Calculated properties

At the Boltzmann transport at a constant relaxation time (r²SCAN's bands fitted to HSE06's, with spin-orbit coupling) level, monoclinic HfTeS (space group C2/m, #12) (temperature: 600, bands: hse06) shows an undoped Seebeck coefficient at 600 K of -13 μV/K.